Calculated properties

r2SCAN gives Cd2YBiO4Br2 [Pm, No. 6] (remark: doubtful: it includes the strain energy of another functional's geometry) an energy relative to the composition-weighted average of CdBiO2Br and CdYO2Br in their P21/m forms of 6.404 meV atom⁻¹.